DFT results

According to r²SCAN+rVV10, Ba2InTaS6 (space group P21/c) has a main component V_zz of the EFG tensor at Ba of 4.55 ×10²¹ V/m², an EFG asymmetry parameter η at the Ba site of 0.86, a Ba NQCC (absolute value) of 26.0 MHz, a highest zero-field quadrupole resonance frequency of the Ba nuclei of 14.5 MHz, a main component V_zz of the EFG tensor at In of -1.54 ×10²¹ V/m² and an EFG asymmetry parameter η at the In site of 0.40.

At the r²SCAN+rVV10 level, NaCl₅ (space group Cm) shows a main component V_zz of the EFG tensor at Na of 1.02 ×10²¹ V/m², an EFG asymmetry parameter η at the Na site of 0.96, a Na NQCC (absolute value) of 2.58 MHz and a highest zero-field quadrupole resonance frequency of the Na nuclei of 1.47 MHz.